Computed values

| Crystal | Symmetry | Case | Functional | Ir isomer shift relative to Ir metal [mm/s] |
|---|---|---|---|---|
| Sr2Ir2Zn | Immm | 193Ir Mössbauer spectrum | r2SCAN | 1.50 |
| IrCu2Ga8 | C2/m | 193Ir Mössbauer resonance | r2SCAN | 0.25 |
| CaRuIrC2 | I-4m2 | 193Ir Mössbauer resonance | r2SCAN | -0.10 |
| Sr3Sc2IrO9 | P-3m1 | 193Ir Mössbauer resonance | r2SCAN | 1.02 |
| CoIr2Pd | R-3m | 193Ir Mössbauer resonance | r2SCAN | 0.44 |
| La2CdIrO6 | P21/c | 193Ir Mössbauer resonance | r2SCAN | -1.12 |
| Ca4IrPd | C2/c | 193Ir Mössbauer spectrum | r2SCAN | 1.73 |
| Y5Rh4Ir | P4/mmm | 193Ir Mössbauer resonance | r2SCAN | 1.50 |
| LaAg2IrO6 | P21/c | 193Ir Mössbauer spectrum | r2SCAN | 1.06 |
| Mg2IrCu | Fm-3m | 193Ir Mössbauer resonance | r2SCAN | 0.74 |
| MgRh2Ir | Cmmm | 193Ir Mössbauer resonance | r2SCAN | 0.66 |
| Ta5NbIr2 | P-4m2 | 193Ir Mössbauer resonance | r2SCAN | 1.43 |
| Ti2IrPdGa2 | P-6m2 | 193Ir Mössbauer spectrum | r2SCAN | 0.64 |
| Ni2Ir | C2/m | 193Ir Mössbauer spectrum | r2SCAN | 0.68 |
| La2IrPt3As4 | P-4m2 | 193Ir Mössbauer spectrum | r2SCAN | -1.10 |
| Sr2IrNbO6 | P21/m | 193Ir Mössbauer spectrum | r2SCAN | -2.05 |